Task: estimate the r2SCAN meta-GGA result for L12 GeNi3.
Answer: average v_F 1.697 10⁵ m/s

Task: estimate the MACE-MPA-0+D3(BJ) (machine-learned potential) result for GaS2Tl [P3m1].
Answer: elastic stiffness c44 8.30 GPa and Poisson's ratio (Voigt–Reuss–Hill average) 0.254

Q: What does DFT-LDA give for AsTi [P63/mmc] (-0.5% uniaxial strain along [1-100])?
A: The theoretical band gap is 0.00 eV.

Q: What does DFT-LDA give for MoN2Ru [R-3m]?
A: The near-Fermi-level density of states (DOS, window half-width ≈ 0.2 eV) is 0.673 states/eV per atom and the average v_F is 4.744 10⁵ m/s.

Task: estimate the PET-OMat-S (machine-learned potential) result for AlCoPt [P3m1] (remark: without LO-TO splitting).
Answer: highest phonon wavenumber at q = 0 (without LO–TO splitting) 344 cm-1

Q: What does PET-OMAD-S (machine-learned potential) give for GeHfSiTi [Pmm2]?
A: The lowest zone-center optical phonon frequency (negative if imaginary) is -36.12 cm-1.

Q: What does r2SCAN meta-GGA give for LiO4PtV [Imma]?
A: The magnetic moment per atom is 0.00 μB per atom.

Task: estimate the r2SCAN meta-GGA result for Bi2MnSe4 [C2/m] (-1% biaxial strain in the (001) plane).
Answer: magnetic moment per atom 0.71 μB per atom

Task: estimate the r2SCAN meta-GGA result for Mg2GeZnS4 [P4mm].
Answer: cell length a 3.694 Å, c 10.46 Å, mass density 3.663 g/cm3, average nearest-neighbor distance ⟨d_NN⟩ 2.549 Å, shortest center-to-vertex distance in the Ge coordination polyhedron 2.542 Å and maximum distance from Ge to its first-shell neighbors 2.789 Å

Q: What does HSE06@PBE give for Al2Ga4P3Sb3 [P-4m2] (+2.4% uniaxial strain along [110], other dimensions held)?
A: The theoretical band gap is 0.74 eV.

Task: estimate the DFT-LDA result for Al2GaInO6 [Cm] (+3% biaxial strain in the (010) plane, other dimensions held).
Answer: CBM effective mass 0.28 m_0

Task: estimate the WC result for A-La2O3 (-3% biaxial strain in the (0001) plane).
Answer: CBM effective mass 1.21 m_0